Simulation summary

compound & symmetry & theory & shear modulus [GPa] & Young's modulus [GPa] \\
\hline
La2InH & P4/nmm, tetragonal & LDA & 22 & 58 \\
Li13Ni6Ge5O21F3 & Cm, monoclinic & r²SCAN & 80 & 199 \\
MoTcSi & Pnma, orthorhombic & r²SCAN & 80 & 217 \\
BeSiB2N4 & I-4, tetragonal & r²SCAN & 266 & 621 \\
MgH2 & P-3m1 & r2SCAN+rVV10 & 19 & 46 \\
LaHfO2N & Pnma, orthorhombic & r²SCAN & 103 & 261 \\
MgGa2SiAs4 & I-42m, tetragonal & r2SCAN+rVV10 & 39 & 99 \\
CsNiO2 & P-1, triclinic & r2SCAN+U & 15 & 41 \\
Ta2NbB3O12 & I4_1/amd, tetragonal & r²SCAN & 167 & 421 \\
Rb5AlO4 & P2_1/c, monoclinic & r²SCAN & 9 & 25 \\
LaZnAl3 & I4mm & r²SCAN & 52 & 128 \\
L12 Fe3Ga & - & r²SCAN & 62 & 166 \\
KYHf3CN4 & R3m, rhombohedral & r²SCAN & 99 & 245 \\
MgPtF6 & R-3, rhombohedral & r²SCAN & 30 & 71 \\
Cs2PbSnBi2 & Pnma, orthorhombic & r²SCAN & 3 & 7 \\
LiSbSe2 & Fd-3m, cubic & r2SCAN+rVV10 & 28 & 69 \\
CaTi3N4 & P63/mmc & r²SCAN & 166 & 405 \\
CoFe2Te3 & Pmmn, orthorhombic & r²SCAN & 13 & 30 \\
CaAl3(NO2)F12 & C2/m, monoclinic & r2SCAN+rVV10 & 39 & 97 \\
CaAl2SiS6 & P4/ncc, tetragonal & r²SCAN & 20 & 49 \\
MnFe3O5 & Cmcm, orthorhombic & r2SCAN+U & 64 & 172 \\
WO3 & Fd-3m, cubic & r2SCAN+U & 111 & 262 \\
BiNiO3 & P2_12_12_1, orthorhombic & r2SCAN+U & 61.8 & 160 \\
Hf3Ti2GeB8 & P-6m2, hexagonal & PBEsol & 195 & 455 \\